formula; symmetry; case; method; result
AgBeAuSiTe4; I-4; temperature: 600, bands: hse06, carriers: electrons, doping: 19; phonons at Γ and the response to a field (r2SCAN); "ε_s (AMSET input) 13.6; effective polar-mode energy E_po 12 meV"
ThNiSn; P63mc; -; r2SCAN; calculated smallest direct band-gap energy E_g,dir 0.59 eV